When an H-occupied O vacancy in amorphous In-Sn oxide with In:Sn = 1:1 is calculated with DD-PBE0 (remark: a learned potential made the glass; not checked against measurements; leaves out levels buried in the valence band; some of its traps are shallow in r2SCAN, and may ionise in a larger cell), the standard deviation over sites of the filled Kohn-Sham defect level (charge -1) is 0.30 eV.

We ran HSE06 (relaxed in HSE06) on an O vacancy holding one H in amorphous Ga-Sn oxide (Ga:Sn = 1:1) (remark: a learned potential made the glass; not checked against measurements; leaves out levels buried in the valence band; some of its traps are shallow in r2SCAN, and may ionise in a larger cell) and found that its standard deviation over sites of the filled Kohn-Sham defect level (charge -1) is 0.30 eV.

We ran HSE06 (relaxed in HSE06) on an H-occupied O vacancy in amorphous In-Ga oxide with In:Ga = 1:2 (remark: a learned potential made the glass; not checked against measurements; leaves out levels buried in the valence band; some of its traps are shallow in r2SCAN, and may ionise in a larger cell) and found that its standard deviation over sites of the filled Kohn-Sham defect level (charge -1) is 0.30 eV.